With ωB97X-D3(BJ), we obtain for the post-reaction complex of the gas-phase ligand exchange MoCl₅ + Al(N(CH₃)₂)3 → Mo(N(CH₃)₂)Cl₄ + Al(N(CH₃)₂)2Cl (spin-1/2 state) a Al-Cl distance (bond that the reaction forms) of 2.13 Å and a Al-Cl Mayer bond order (bond that the reaction forms) of 1.16.
Calculations on the product complex of the gas-phase ligand exchange Co(tmeda)Cl2 + Al(C2H5)3 → Co(tmeda)(C2H5)Cl + Al(C2H5)2Cl (quartet; tmeda: tetramethylethylenediamine) with ωB97X-D3(BJ) yield a Al-Cl distance (bond that the reaction forms) of 2.20 Å and a Al-Cl Mayer bond order (bond that the reaction forms) of 0.84.
Calculations on the precursor complex in the gas-phase ligand metathesis of Al(CH₃)₂Cl with SiH₂I₂ giving Al(CH₃)₂I and SiH₂ClI (S = 0) with ωB97X-D3(BJ) yield a Al-Cl distance (bond that the reaction breaks) of 2.15 Å, a Al-Cl Mayer bond order (bond that the reaction breaks) of 1.00, a Si-I distance (bond that the reaction breaks) of 2.45 Å, a Si-I Mayer bond order (bond that the reaction breaks) of 1.03, a Al-I distance (bond that the reaction forms) of 2.85 Å and a Al-I Mayer bond order (bond that the reaction forms) of 0.34.